rock-salt SnSb (Fm-3m), +1% (001) biaxial strain by DFT-r2SCAN => theoretical density 6.774 g/cm³, nearest-neighbor distance averaged over all atoms 3.064 angstrom, distance from antimony to the closest atom in its first coordination shell 3.064 angstrom, distance from Sb to its farthest first-shell neighbor 3.101 angstrom, out-of-plane strain normal to (001) -0.203 % [expt.: unstrained SnSb (B1, Fm-3m): density = 6.94 g/cm³]
IrCu3Al8 (C222), (001) in-plane biaxial strain of +3%, no out-of-plane cell relaxation by DFT-r2SCAN => nearest-neighbor distance averaged over all atoms 2.570 angstrom, distance from iridium to the closest atom in its first coordination shell 2.503 angstrom, distance from Ir to its farthest first-shell neighbor 2.624 angstrom